Within HSE, NaNdO2(0 0 1) [I41/amd] (thickness t = 5.3 Å) (remark: doubtful) is found to have an EA of 1.12 eV.
NaYSSe(11-20) [R3m] (thickness t = 6.0 Å) was studied in HSE, where its EA equals 2.56 eV.